First-principles data

Within HSE, Sb at the N position in beta-trisilicon tetranitride (charge -1, spin 1/2, on the N site with 3 Si at a mean 1.74 Å, about Cs symmetry, nucleus: N with 3 Si at 1.68 to 1.83 Å, 1.83 Å from the atom with the most spin, mean of 2 alike) (remark: this charge is never the stable one) is found to have a ¹⁴N isotropic hyperfine coupling constant of 58.2 MHz, a ¹⁴N anisotropic hyperfine constant b (A∥ = a + 2b) of 3.75 MHz, a ¹⁴N NQCC of -1.87 MHz, a η<sub>Q</sub> of 0.39, a Voronoi spin population of the atom of 0.097 electrons and a PAW-sphere s spin population of the atom of 0.018 electrons.